DFT results

crystal	symmetry	case	method	remark	result
CrMn3S6	R-3	Pb_{Mn} defect (site 2 of 2), 1 out of 9	HSE06 hybrid DFT	-	density of states within about 0.4 eV of the Fermi energy 0.235 states/eV per atom; degree of spin polarisation around EF 74.27 %; total spin moment ms of the cell 22.78 μ_B; maximum atom-resolved spin moment 4.500 μ_B
Cu2SiS3	Cmc21	vanadium substitutional on silicon, 1 out of 6	r2SCAN meta-GGA	-	total spin moment ms of the cell 1 μ_B; maximum atom-resolved spin moment 1.202 μ_B
ZrTa2Ir2Ga2	R-3m	(10-11) surface, 3.7 Å film	r2SCAN meta-GGA	-	density of states within about 0.2 eV of the Fermi energy 1.024 states/eV per atom
Y3RhAl3Sn2	P31m	Al_{Y}^{0} defect, 27-atom supercell, referenced to the pure elements	DFT (PBEsol)	-	formation energy E_f 2.26 eV
Y2Cu2Ge	C2/m	-	AM05	-	density of states within about 0.4 eV of the Fermi energy 0.639 states/eV per atom
CdHg2ZnTe4	P-42m	Sb_{Zn} defect, 1 out of 4	DFT (PBEsol)	doubtful	energy of substitution 1.90 eV
MnZn2N3	Cmc21	(100) facet, 14.1-Å-thick slab	r2SCAN meta-GGA	not the ground state	mean nearest-neighbour (NN) spacing 1.829 angstrom; distance between the top and bottom atomic planes of the slab 12.37 angstrom; shortest interatomic distance 1.713 angstrom
Co4PtNi	P6/mmm	(11-20) facet, 6.0-Å-thick slab	HSE06 hybrid DFT	-	calculated electronic band gap 0.00 eV